DFT results

Compound  Symmetry  Case  Method  Remark  Result
AlAs3B2  No. 164  pressure: 3 GPa  r²SCAN+rVV10  -  DOS near EF (about ±0.4 eV) 0.308 states/eV per atom
filled skutterudite BaFe4Sb12  -  -  RPBE  doubtful  DOS near EF (about ±0.4 eV) 0.509 states/eV per atom; near-EF spin polarization -73.30 %
CGe2Si2Sn  No. 156  pressure: 5 GPa  PBEsol  -  DOS near EF (about ±0.4 eV) 0.166 states/eV per atom
La5Sb3  No. 193  -  PBE  doubtful  DOS near EF (about ±0.4 eV) 1.029 states/eV per atom
E-phase NiSiTi  -  under biaxial strain of +3% in the (001) plane, other dimensions fixed  PBEsol  -  DOS near EF (about ±0.4 eV) 0.602 states/eV per atom; energy difference ΔE with respect to the unstrained lattice 27.45 meV per atom; average in-plane normal stress (+ tensile, − compressive) 10.98 GPa
HfS9Sn2Sr3  No. 65  -  PBEsol  doubtful  DOS near EF (about ±0.4 eV) 0.209 states/eV per atom
Fe2MnNi9  No. 123  under biaxial strain of +1% in the (001) plane, other dimensions fixed  PBEsol  -  DOS near EF (about ±0.4 eV) 0.855 states/eV per atom; near-EF spin polarization -36.02 %; largest on-site spin moment 3.259 μB; energy difference ΔE with respect to the unstrained lattice 3.080 meV per atom; average in-plane normal stress (+ tensile, − compressive) 4.487 GPa
CN3Ti8  No. 10  +4.5% [010] uniaxial strain  PBE  -  DOS near EF (about ±0.4 eV) 0.598 states/eV per atom
Ir2AgCuAl12  P3m1  at 10 GPa  r2SCAN  -  DOS near EF (about ±0.4 eV) 0.304 states/eV per atom
ZnNb2Se6  P42/mnm  at 6 GPa  PBE  -  DOS near EF (about ±0.4 eV) 0.471 states/eV per atom
TiMo4Cr3N8  P3m1  at 8 GPa  LDA  -  DOS near EF (about ±0.4 eV) 0.544 states/eV per atom
N6Nb5Zr  No. 65  pressure: 12 GPa  WC  -  DOS near EF (about ±0.4 eV) 0.431 states/eV per atom
Mo5N8Ti3  No. 25  -1.5% [001] uniaxial strain  r2SCAN  -  DOS near EF (about ±0.4 eV) 0.300 states/eV per atom; energy difference ΔE with respect to the unstrained lattice 3.701 meV per atom; tension-positive uniaxial stress -7.662 GPa
Co3GaNb2  No. 194  -  rSCAN  -  DOS near EF (about ±0.4 eV) 1.190 states/eV per atom
TaSSe  P21/m  -  PBE+D3(BJ)  -  DOS near EF (about ±0.4 eV) 0.447 states/eV per atom; configurational energy (R3m ordering taken as zero) -1.633 meV per atom
GeNi4Si  No. 31  -  PBE  -  DOS near EF (about ±0.4 eV) 0.435 states/eV per atom